Calculated properties

Formula; Symmetry; System; Theory; Remark; Result; observed
LaRhSi; P2_13; germanium substitutional on silicon (Ge_Si), 1-in-8 replacement; DFT-PBEsol; -; energy of substitution 0.29 eV; -
Br4K2Sn(100); C2/m; 12.4 Å slab; HISS; -; ionisation energy 7.11 eV; -
NbTa3W8; P3m1; neutral tantalum-site vacancy (V_Ta) (next to 1 Nb and 7 W), 36-atom cell, chemical potentials of the pure elements; DFT-HSE06; doubtful: it includes the strain energy of another functional's geometry; ΔEf 4.42 eV; -
Ge3S2Se; P2_1/m; chlorine substitutional on sulfur (Cl_S) (site 2 of 2), 1-in-8 replacement; DFT (LDA); doubtful: it includes the strain energy of another functional's geometry; energy of substitution 0.19 eV; -
InY2Zn; -; (110) slab, about 10 Å thick, with lead in place of the outermost indium; DFT-PBEsol; -; "mean nearest-neighbor separation 3.064 Å; thickness between the outermost atoms 7.827 Å; substituent–host nearest-neighbor distance in the film 3.185 Å"; -
Au2Cu2PdZn2; C2/m; -; DFT-PBEsol; -; elastic-constant Debye temperature TD 229.1 K; -
CdSn3Te4(110); P4/mmm; 6.2 Å slab; DFT-HSE06; doubtful; calculated direct band gap 0.712 eV; CdSn3Te4 (rock salt, Fm-3m): optical gap 0.8 eV (film, direct, optical transmittance)
AlCrN2Ti4; P-6m2; neutral aluminum-site vacancy (V_Al), 32 atoms per supercell; mBEEF; -; "D(E) averaged from about 0.4 eV below to about 0.4 eV above EF 0.532 states/eV per atom; electron spin polarization in an energy window around EF 13.89 %; total magnetic moment per cell 15.15 Bohr magnetons; largest local magnetic moment (spin contribution) 3.000 Bohr magnetons"; -
AlPd2Sr2(100); Fdd2; 10.2 Å slab; DFT-PBEsol; -; work function 2.98 eV; -
AgBa2IrN; P4/mmm; neutral iridium-site vacancy (V_Ir), 30-atom cell, chemical potentials of the pure elements; r²SCAN+SOC; doubtful: it includes the strain energy of another functional's geometry; ΔEf 2.57 eV; -
GaGeMn; P4/nmm; -; PBEsol+SOC; -; "D(E) averaged from about 0.4 eV below to about 0.4 eV above EF 0.577 states/eV per atom; largest local magnetic moment (spin contribution) 2.339 Bohr magnetons; largest absolute orbital contribution to an atom's magnetic moment 0.025 Bohr magnetons"; ordered moment 1.66 μB (Cu2Sb type, for Mn, M(I) site)
MnMoV2; P4/mmm; iron substitutional on manganese (Fe_Mn), 1-in-8 replacement; DFT-HSE06; -; energy of substitution -0.54 eV; -
B4NP3; Imm2; -; RPA@r²SCAN; doubtful: the cell and its end members may not have kept one structure; enthalpy of mixing ΔH_mix from the Fmm2 end members BN and BP 186.1 meV atom⁻¹; -
Co2CuPt3(110); P4/mmm; 7.6 Å slab; PBEsol+DMFT; -; "largest paramagnetic-state d-shell local moment at long times 1.791 Bohr magnetons; largest equal-time local magnetic moment of any d shell 1.972 Bohr magnetons"; -
InSc7; Fm-3m; -; WC; -; D(E) averaged from about 0.4 eV below to about 0.4 eV above EF 1.629 states/eV per atom; -
EuI2; Pnma; (100) surface, 12.1 Å film; DFT-r2SCAN; -; calculated electronic band gap 1.51 eV; -